{"formula": "niobium(II) sulfide (NbS)", "sg": "P6̄m2", "case": "(101̄0) plane strained biaxially by +2%", "xc": "HSE06", "density of states within about 0.2 eV of the Fermi energy [states/eV per atom]": 0.525, "average Fermi velocity [10⁵ m/s]": 6.810, "elastic strain energy [meV atom⁻¹]": 12.78, "avg. in-plane stress (+ = tension) [GPa]": 6.773}
{"formula": "ordered Mg₀.₂₅Hg₀.₇₅Te", "sg": "Amm2", "case": "at the lattice parameters of CdHg₃Te₄", "xc": "r2SCAN", "remark": "doubtful: the gap is so narrow that the bands may be crossed or inverted", "calculated smallest direct gap [eV]": 0.090}
{"formula": "Ag2GaBO4", "sg": "I-4", "case": "+0.75% biaxial strain in the (001) plane", "xc": "r2SCAN", "lowest optical phonon frequency at Γ (imaginary shown as negative) [cm^-1]": 64.60}
{"formula": "ordered Ga₀.₅Al₀.₅O", "sg": "R3̄m", "case": "under uniaxial strain of -1.2% in the [11̄00] direction", "xc": "HSE06", "lowest optical phonon frequency at Γ (imaginary shown as negative) [cm^-1]": 119.7}
{"formula": "CoFe₂Zn", "sg": "P4mm", "xc": "PET-OMat-S (machine-learned potential)", "remark": "doubtful: it relaxed to a cell whose proportions differ from the given one's by over 8%", "Hill shear modulus [GPa]": 42.96, "Hill-averaged Young's modulus [GPa]": 116.8, "C11 [GPa]": 152.6, "C12 [GPa]": 126.6, "C13 [GPa]": 133.7, "C33 [GPa]": 151.9}
{"formula": "F₆FeV", "sg": "R3̄", "xc": "MS-PBEl", "calculated E_g [eV]": 0.00}
{"formula": "ordered Cd₀.₂₅Hg₀.₂₅Zn₀.₅Se", "sg": "P4̄2m", "xc": "DD-r2SCANH", "calculated smallest direct gap [eV]": 1.508}
{"formula": "Al₃BSb₄", "sg": "R3m", "case": "at 0.5 gigapascals", "xc": "HSE06", "remark": "doubtful", "calculated E_g [eV]": 0.21}
{"formula": "AsAu", "sg": "Cmcm", "xc": "LDA", "remark": "without LO-TO splitting", "highest Γ-point phonon frequency [cm^-1]": 189}
{"formula": "Co₃Cr", "sg": "Pm3̄m", "xc": "rVV10", "average volume per atom [A^3/atom]": 10.7}
{"formula": "PdPtTi₆", "sg": "Pm3̄", "xc": "PET-OMAD-S (machine-learned potential)", "bulk modulus K [GPa]": 142}
{"formula": "Ga₃N₇Sc₄", "sg": "R3m", "xc": "PBEsol", "direction-averaged hole mass m_h (harmonic mean) [mₑ]": 0.646, "Hill shear modulus [GPa]": 126.6, "Hill-averaged Young's modulus [GPa]": 318.1, "C11 [GPa]": 427.5, "C12 [GPa]": 129.8}
{"formula": "LaYGaAl", "sg": "F-43m", "xc": "PBEsol+SOC", "average volume per atom [A^3/atom]": 24.1}
{"formula": "AuClS", "sg": "P1̄", "xc": "PET-OMat-S+D3(BJ) (machine-learned potential)", "lowest optical phonon frequency at Γ (imaginary shown as negative) [cm^-1]": 55.11}
{"formula": "AlCuIr₂", "sg": "P4mm", "xc": "PET-MAD-S 1.6 (machine-learned potential)", "Hill shear modulus [GPa]": 98.02, "Hill-averaged Young's modulus [GPa]": 256.7, "C11 [GPa]": 310.5, "C12 [GPa]": 171.0, "C13 [GPa]": 200.4, "C33 [GPa]": 258.9}
{"formula": "BeHgMg2Se4", "sg": "R3m", "xc": "PBEsol", "direction-averaged hole mass m_h (harmonic mean) [mₑ]": 0.281, "Hill shear modulus [GPa]": 15.75, "Hill-averaged Young's modulus [GPa]": 42.92, "C11 [GPa]": 71.96, "C12 [GPa]": 36.90}
{"formula": "Pt₃SSe₄Te", "sg": "P3m1", "case": "(0001) plane strained biaxially by -1%", "xc": "HSE06+D3(BJ)", "remark": "doubtful: it relaxed to a cell whose proportions differ from the given one's by over 8%", "calculated E_g [eV]": 0.00}
{"formula": "TaMo2C", "sg": "P63/mmc", "xc": "HSE06", "average volume per atom [A^3/atom]": 13.9}
{"formula": "HfAuZn4", "sg": "P6/mmm", "xc": "r2SCAN", "ρ_0λ along c [10⁻¹⁶ Ω m²]": 8.845}
{"formula": "C₄Cr", "sg": "P4/mnc", "xc": "PBEsol", "net magnetic moment μ [μ_B/atom]": 0.47}
{"formula": "Ca6HfO8", "sg": "Fm-3m", "xc": "WC", "remark": "doubtful: it includes the strain energy of another functional's geometry", "formation energy from the elements [eV/atom]": -3.39}
{"formula": "CsRbK2ZnAs2", "sg": "R3m", "xc": "MACE-MPA-0 (machine-learned potential)", "remark": "without LO-TO splitting", "highest Γ-point phonon frequency [cm^-1]": 298}
{"formula": "CaGd₂InS", "sg": "P4/mmm", "xc": "BLYP+U", "remark": "not the ground state", "net magnetic moment μ [μ_B/atom]": 2.91}
{"formula": "AgPd₃", "sg": "C2/m", "xc": "PBEsol", "density of states within about 0.4 eV of the Fermi energy [states/eV per atom]": 1.304, "Γ-point frequency of the computational cell's topmost phonon branch [cm^-1]": 224.5}
{"formula": "CN₃Nb₃Ti", "sg": "P4mm", "xc": "PET-OMAD-S (machine-learned potential)", "Hill shear modulus [GPa]": 140.3, "Hill-averaged Young's modulus [GPa]": 360.4, "C11 [GPa]": 455.8, "C12 [GPa]": 243.1, "C13 [GPa]": 153.7, "C33 [GPa]": 491.7}
{"formula": "3R-niobium(IV) sulfide", "case": "applied [112̄0]–[11̄00] shear of +0.75%", "xc": "GFN1-xTB (tight binding)", "lowest optical phonon frequency at Γ (imaginary shown as negative) [cm^-1]": 154.4}
{"formula": "AgCu₂Nb", "sg": "P4/mmm", "xc": "PBEsol", "density of states within about 0.2 eV of the Fermi energy [states/eV per atom]": 0.609, "average Fermi velocity [10⁵ m/s]": 4.695, "Hill shear modulus [GPa]": 48.35, "Hill-averaged Young's modulus [GPa]": 131.4, "C11 [GPa]": 237.2, "C12 [GPa]": 105.4}
{"formula": "CrTi₄", "sg": "I4/m", "case": "at the lattice parameters of V₄Cr", "xc": "r2SCAN", "average nearest-neighbor distance [Å]": 2.435, "mean distance d_avg of the 14 nearest atoms from the Ti site [Å]": 2.738}
{"formula": "ordered ZrTa₀.₅Nb₀.₅O₄F", "sg": "P2", "case": "(001) plane strained biaxially by +0.75%", "xc": "DD-RSH-CAM", "calculated smallest direct gap [eV]": 6.317}
{"formula": "ordered NbW₀.₅Mo₄.₅", "sg": "Immm", "xc": "PET-OMAD-S (machine-learned potential)", "Hill shear modulus [GPa]": 87.53, "Hill-averaged Young's modulus [GPa]": 234.7, "Γ-point frequency of the computational cell's topmost phonon branch [cm^-1]": 257.1, "NbMo₃–WMo₃ mixing energy (Immm endmembers as reference) [meV atom⁻¹]": -3.523, "Poisson's ratio (Voigt–Reuss–Hill average)": 0.341, "isotropic aggregate V_P [km/s]": 5.768}
{"formula": "B₂CdO₆Pb", "sg": "R3̄", "xc": "SevenNet-0 (machine-learned potential)", "formation energy from the elements [eV/atom]": -1.74}
{"formula": "Cs2AgSb", "sg": "Cmcm", "xc": "LDA", "remark": "doubtful: it includes the strain energy of another functional's geometry", "formation energy from the elements [eV/atom]": -0.38}